Computed values

Task: estimate the DD-PBE0 on HSE06 geometries result for the Mo_{i} defect in monoclinic HfO2 (P2_1/c, #14) (q = -3, S = 1/2, approximately C1 symmetry) (remark: this charge is never the stable one).
Answer: net spin magnetization summed over all Hf sites 0.22 electrons, net spin magnetization summed over all Mo sites 0.48 electrons and net spin magnetization summed over all O sites 0.30 electrons